Computed values

LaAlTiO5 (C2/c) (-3% biaxial strain in the (001) plane) was studied in DFT (r2SCAN), where its cell volume per atom equals 12.0 Å³ per atom.